First-principles data

When Pt2AgCuAl4 (Pmm2) is calculated with DFT-PBEsol, the mean density of states in a window of roughly ±0.4 eV centred on E_F is 0.266 states/eV per atom.
When Co₁₁NiZn₄C₂ (I4mm) is calculated with optPBE-vdW, the mean density of states in a window of roughly ±0.4 eV centred on E_F is 1.124 states/eV per atom, the spin polarization near the Fermi level is -58.89 % and the largest atomic spin magnetic moment is 1.492 μ_B.
When ordered Si₀.₅Sn₀.₅ (P1) is calculated with optB88-vdW, the mean density of states in a window of roughly ±0.4 eV centred on E_F is 0.086 states/eV per atom.
We ran r2SCAN+rVV10 on Cu substituting for Au in NiAu2In (P4/mmm) (1 in 16) and found that its mean density of states in a window of roughly ±0.4 eV centred on E_F is 0.444 states/eV per atom.
We ran DFT-r2SCAN on Rh substituting for Ti in Ti2AlC MAX phase (P63/mmc) (1 in 16) and found that its mean density of states in a window of roughly ±0.4 eV centred on E_F is 0.448 states/eV per atom.
When a Sc-on-Nb substitution (Sc_Nb) (5-fold site) in Ba₂Nb₅O₉ (P4/mmm) (site fraction 1/10) is calculated with DFT-PBEsol, the mean density of states in a window of roughly ±0.4 eV centred on E_F is 0.234 states/eV per atom.
When neutral interstitial Pt (Ptᵢ) in 1T-platinum diselenide (supercell size: 27 atoms) is calculated with optB86b-vdW, the mean density of states in a window of roughly ±0.4 eV centred on E_F is 0.357 states/eV per atom.
When a Ni-on-Pd substitution (Ni_Pd) in TiPdTe₄ (P3̄m1) (site fraction 1/4) is calculated with rVV10, the mean density of states in a window of roughly ±0.4 eV centred on E_F is 0.709 states/eV per atom.
When a neutral N interstitial (Nᵢ) in MgRuAs (Pnma) (supercell size: 24 atoms) is calculated with HISS, the mean density of states in a window of roughly ±0.4 eV centred on E_F is 0.271 states/eV per atom.
We ran SCAN+rVV10 on Au substituting for Nb in 2H-NbS2 (P63/mmc) (1 in 8) (remark: doubtful: the cells may differ in a second way, such as a distortion that only some of them made, so their differences needn't come from the stated change) and found that its mean density of states in a window of roughly ±0.4 eV centred on E_F is 0.424 states/eV per atom.
When TiMo₄S₈Se₂ (Cm) is calculated with HSE03, the mean density of states in a window of roughly ±0.4 eV centred on E_F is 0.234 states/eV per atom.
When Ta₂ZnBrCl₅ (Cm) is calculated with r2SCAN+D3(BJ) (remark: doubtful: the average over energy may be far from the value at the Fermi level itself, and can even change the other way), the mean density of states in a window of roughly ±0.4 eV centred on E_F is 0.236 states/eV per atom.
We ran DFT-PBEsol on Ru3Co6Cu5 (P3m1) (remark: doubtful) and found that its mean density of states in a window of roughly ±0.4 eV centred on E_F is 0.945 states/eV per atom, its spin polarization near the Fermi level is -25.85 % and its largest atomic spin magnetic moment is 1.635 μ_B.
We ran DFT-r2SCAN on a Zn-on-In substitution (Zn_In) in Mg₂Ag₂In (P4/mbm) (site fraction 1/6) (remark: doubtful) and found that its mean density of states in a window of roughly ±0.4 eV centred on E_F is 0.248 states/eV per atom.
We ran DFT-HSE06 on a neutral La vacancy (V_La) (next to 1 Ge and 5 Se) in La₅GeSe₄ (I4/m) (supercell size: 30 atoms) and found that its mean density of states in a window of roughly ±0.4 eV centred on E_F is 0.326 states/eV per atom.
We ran TM on a Sn-on-In substitution (Sn_In) in Au₅In (R32) (site fraction 1/4) (remark: doubtful) and found that its mean density of states in a window of roughly ±0.4 eV centred on E_F is 0.336 states/eV per atom.